Computed values

* ZrNb3WN5 (space group Imm2): PET-OMat-S (machine-learned potential) V/N 11.1 Å³ per atom
* BaVO3 (space group P21/m): AM05+U computed E<sub>gap</sub> 1.13 eV
* Rb<sub>2</sub>AgLaCl<sub>6</sub> (space group Fm-3m), biaxial ε<sub>∥</sub> = +0.75%, (110) plane: r²SCAN density 3.218 g cm⁻³, mean NN distance 2.927 Å, shortest center-to-vertex distance in the Ag coordination polyhedron 2.690 Å, maximum distance from Ag to its first-shell neighbors 2.729 Å, strain perpendicular to the (110) plane -0.951 %
* Na<sub>2</sub>BrI (space group Imma): r²SCAN ΔE<sub>f</sub> -1.74 eV atom⁻¹